| compound | method | remark | per-atom energy of added monolayer 2 with the unstrained bulk metal as zero [eV] |
|---|---|---|---|
| pseudomorphic Mg/c-TaN(100) with a clean substrate surface | rev-vdW-DF2 | the same calculation in r2SCAN+rVV10 missed its lab check on wetting; depends on the slab's thickness, as the crystal is unstable; a layer relaxed to another structure in this method; includes a change of the substrate itself; a soft, vacancy-free slab, unlike the real crystal | 0.11 |